| Crystal | Symmetry | Case | Functional | Remark | Result | lab value |
|---|---|---|---|---|---|---|
| IrPtGeSi | Pmn2_1 | - | r2SCAN+rVV10 | - | volume 15 Å^3/atom | - |
| ScZrNi4Ga2 intermetallic | P-6m2 | - | r²SCAN | - | density ρ 7.403 g/cm³; mean nearest-neighbour distance 2.490 Å; a 4.052 Å; unit-cell parameter c 8.053 Å; average distance from the Sc site to its 8 nearest neighbors 2.707 Å | - |
| InGaAsP | Cc | - | HSE06 | - | InGaP2–InGaAs2 mixing energy (I-42d endmembers as reference) 3.462 meV/atom | - |
| zinc-blende ZnS | F-43m | uniaxial strain ∥ [001]: -3% | PBEsol on HSE06 bands + spin-orbit coupling | - | directionally averaged electron mobility at 300 K 451.7 cm² V⁻¹ s⁻¹; μn (∥ stress, 300 K) 450.0 cm² V⁻¹ s⁻¹; average μe perpendicular to the stress direction at T = 300 K 452.5 cm² V⁻¹ s⁻¹; one-third of the trace of the hole mobility tensor at 300 K 65.41 cm² V⁻¹ s⁻¹; longitudinal hole mobility μh (along the stress, T = 300 K) 83.66 cm² V⁻¹ s⁻¹; μp (⊥ stress, avg., 300 K) 56.29 cm² V⁻¹ s⁻¹ | unstrained ZnS (cubic, F-43m): electron mobility = 165 cm²/(V s) (300 K), hole mobility = 0.001 m²/(V s) (298 K) |
| Mg3HgS4 | Cmmm | +5.4% shear strain between [100] and [010] | HISS | - | calculated lowest direct band-gap energy E_dir 1.562 eV; E(ε) − E(0) 8.213 meV/atom; σ_shear 2.645 GPa | - |
| LaZnAl intermetallic | Ima2 | - | PBEsol | - | ΔEf -0.4 eV/atom | - |
| Y2SnN2 (yttrium tin nitride) | I4/mmm | - | MACE-MPA-0 (machine-learned potential) | doubtful: it relaxed to a cell whose proportions differ from the given one's by over 8% | volume 18 Å^3/atom | - |
| Ga2TeSe | P-6m2 | - | rVV10 | without LO-TO splitting | highest optical phonon frequency at Γ 275 cm-1 | - |
| Mo8SiGe3 | P422 | - | TM | - | volume 15 Å^3/atom | - |
| HfZrSnS6 (hafnium zirconium tin sulfide) | Cm | - | r2SCAN+rVV10 | - | density ρ 4.669 g/cm³; mean nearest-neighbour distance 2.532 Å; a 13.39 Å; lattice parameter b 3.648 Å; unit-cell parameter c 8.749 Å; ∠(a, c) of the conventional cell 104.9 deg | - |
| AlTaO4 (aluminum tantalum oxide) | Cmmm | same cell size and shape as GaTaO4 | HSE06 | - | calculated lowest direct band-gap energy E_dir 3.468 eV | - |
| LaYMo2N6 (lanthanum yttrium molybdenum nitride) | Amm2 | - | rVV10 | doubtful: it includes the strain energy of another functional's geometry | ΔEf -1.0 eV/atom | - |